First-principles data

At the r²SCAN level, orthorhombic La3Si [Cmcm, no. 63] shows an elastic modulus c44 of 15.5 GPa, an elastic modulus c55 of 28.9 GPa and an elastic modulus c66 of 17.8 GPa.

At the r²SCAN level, tetragonal SrNiRhAs2 [P4/nmm, no. 129] shows an elastic modulus c11 of 161 GPa, an elastic modulus c12 of 81.0 GPa, an elastic modulus c13 of 86.6 GPa, an elastic modulus c33 of 171 GPa, an elastic modulus c44 of 66.2 GPa and an elastic modulus c66 of 48.5 GPa.

At the r2SCAN+rVV10 level, monoclinic C10H6CdN10O6 [C2/c, no. 15] shows an elastic modulus c11 of 24.4 GPa, an elastic modulus c12 of 15.1 GPa, an elastic modulus c13 of 19.6 GPa, an elastic modulus c22 of 22.8 GPa, an elastic modulus c23 of 16.1 GPa and an elastic modulus c33 of 35.2 GPa.

At the r²SCAN level, trigonal YbBPO5 [P3_221, no. 154] shows an elastic modulus c11 of 199 GPa, an elastic modulus c12 of 81.1 GPa, an elastic modulus c13 of 46.4 GPa, an elastic modulus c33 of 242 GPa, an elastic modulus c44 of 45.5 GPa and an elastic modulus c14 of 3.7 GPa.

At the r2SCAN+rVV10 level, monoclinic C2H6ClCuN7 [P2_1/c, no. 14] shows an elastic modulus c44 of 8.7 GPa, an elastic modulus c55 of 6.3 GPa, an elastic modulus c66 of 8.3 GPa, an elastic modulus c15 of -0.2 GPa, an elastic modulus c25 of 0.2 GPa and an elastic modulus c35 of 6.1 GPa.

According to r²SCAN, monoclinic PdRuO4 [P2_1/c, no. 14] has an elastic modulus c46 of -44.0 GPa.

At the r²SCAN level, D022 NbPd3 [I4/mmm] shows an elastic modulus c11 of 288 GPa, an elastic modulus c12 of 195 GPa, an elastic modulus c13 of 169 GPa, an elastic modulus c33 of 311 GPa, an elastic modulus c44 of 112 GPa and an elastic modulus c66 of 118 GPa.

At the r²SCAN level, SrNiCuAl5 [Imm2] shows an elastic modulus c44 of 59.4 GPa, an elastic modulus c55 of 63.1 GPa and an elastic modulus c66 of 78.8 GPa.

According to r²SCAN, tetragonal RhPdP [P4/nmm, no. 129] has an elastic modulus c11 of 250 GPa, an elastic modulus c12 of 147 GPa, an elastic modulus c13 of 121 GPa, an elastic modulus c33 of 353 GPa, an elastic modulus c44 of 36.4 GPa and an elastic modulus c66 of 106 GPa.

According to r²SCAN, monoclinic samarium tantalate [P2/c, no. 13] has an elastic modulus c46 of -8.5 GPa.

At the r²SCAN level, orthorhombic Y2NiGa3 [Pmm2, no. 25] shows an elastic modulus c44 of 53.6 GPa, an elastic modulus c55 of 57.3 GPa and an elastic modulus c66 of 61.4 GPa.

According to r²SCAN, tetragonal Cu3InS4 [I-42m, no. 121] has an elastic modulus c11 of 97.8 GPa, an elastic modulus c12 of 76.5 GPa, an elastic modulus c13 of 73.9 GPa, an elastic modulus c33 of 96.3 GPa, an elastic modulus c44 of 32.2 GPa and an elastic modulus c66 of 36.6 GPa.